First-principles data

substitutional carbon (C_Hf) near the interface in an amorphous HfO2-on-InGaZn4O7 stack, both layers amorphous (z = 1.2 Å into a-HfO2 (z = 0 at interface 1), bonding neighbors: 5 O) was studied in HISS (remark: one site in one model; includes a wider rearrangement of the stack; involves a charge at which the stack's own anions bond to each other; the same calculation in HSE06 missed its lab check), where its transition level above valence band of amorphous InGaZn4O7 (+2/0) equals 2.11 eV. fluorine interstitial near the heterointerface of an amorphous Al2O3 film on amorphous InGaZn4O7 (distance to interface 1 = 3.7 Å, in a-Al2O3, CN(Al) = 1 at q = +1, CN(Al) = 2 at q = -1) was studied in TASK (remark: one site in one model; one charge is only metastable; the glass itself may hold the carrier; includes a wider rearrangement of the stack; involves a charge at which the stack's own anions bond to each other; the defect moves or rebonds away from this site; its depth differs with its charge; the same calculation in HSE06 missed its lab check), where its transition level above valence band of amorphous InGaZn4O7 (+1/0) equals -0.13 eV and its transition level above valence band of amorphous InGaZn4O7 (+1/-1) equals -0.23 eV.